DFT results

Calculations on Ca₃La₅Te₈ (R3̄m, no. 166) with r²SCAN+rVV10 (remark: metallic, and in good metals electrons carry most of the heat) yield a Pugh's ratio B/G of 1.91, a speed of longitudinal sound waves of 3.94 km/s, a transverse elastic wave velocity v_t of 2.19 km/s, a mean sound velocity v_m of 2.44 km/s, a θ_D of 226 K and a κ_L,min of 0.45 W/mK.